First-principles data

Formula, Space group, System, Functional, Remark, E_f [eV atom⁻¹], experiment
ordered Si0.5Ge0.5, P63/mmc, -, PBEsol, -, 0.3, -
ZrSiC2, P63mc, -, PBEsol, -, 0.0, -
MoSi8Ti4W3, Pm, -, LDA, -, -0.5, -
GaInNSb, Pmm2, -, PET-OMAD-S (machine-learned potential), -, 0.1, -
K2NiP2O7, P21212, -, PBE+U, -, -2.5, -
CdPd2Ti, P4/mmm, -, r²SCAN, doubtful: it includes the strain energy of another functional's geometry, -0.5, -
Sn2NTe, Pmm2, -, LAK, doubtful: it includes the strain energy of another functional's geometry, 0.5, -
beta-Ge3N4, P63/m, -, WC, -, -0.2, "Ge3N4 (phase not stated): formation enthalpy = -15.7 kcal/mol, or -0.0973 eV/atom (298 K)"
YGaTe2H2, Pmm2, -, PBEsol, -, -0.4, -
In4AlN5, R3m, -, SevenNet-l3i5 (machine-learned potential), -, -0.2, -
ordered Si0.75Ge0.25O2, C2/m, -, PBEsol, -, -2.5, -
O2SnZn, I4mm, -, SevenNet-0+D3(BJ) (machine-learned potential), -, -1.3, -
AlBi2O6Sc, P4/mmm, -, MACE-MPA-0 (machine-learned potential), -, -2.2, -
InN3Sc2, C2/m, -, PET-OMat-S (machine-learned potential), -, -1.2, -
BaCaYAsO6, F-43m, -, PW91, doubtful: it includes the strain energy of another functional's geometry, -2.7, -
GePbV6, P-6m2, -, SevenNet-0 (machine-learned potential), -, 0.1, -
HfTiSbP, P-6m2, P3m1 order with 5% unlike pairs, SevenNet-l3i5 (machine-learned potential), -, -1.0, -
ordered Sc0.5Ga0.5N, R-3m, -, PBEsol, -, -1.1, -
CdF4In2, I4/mmm, -, r²SCAN+rVV10, -, -2.0, -
CCrN2Ta2, Imm2, -, MACE-MPA-0 (machine-learned potential), -, -0.7, -
epsilon-FeSi, P213, -, PBE, -, -0.5, "formation enthalpy = -80.3 kJ/mol, or -0.416 eV/atom (298 K)"
Sn2I3Br3, Pm, -, PBE+D3(BJ), -, -0.8, -
Al2As5In4Sb, Cm, -, PBEsol, -, -0.2, -
MoGeSi, P4mm, -, PBEsol, -, -0.4, -
AsTi, P63/mmc, -, PBE, -, -0.9, -
NbSe4W, P-6m2, -, rev-vdW-DF2, -, -0.7, -
C5Mo6, C2/m, -, PBE, -, 0.0, -
C4Fe4Ho, P42/nmc, -, PBE, -, 0.1, -
Ca2O6TiV, P4/mmm, -, PBEsol, -, -3.0, -
CoPZr, F-43m, -, r²SCAN, -, -1.0, -
BiO2Rb, R-3m, -, PBE, -, -1.2, -
huntite-type B4DyFe3O12, R32, -, PBE+U, -, -2.6, -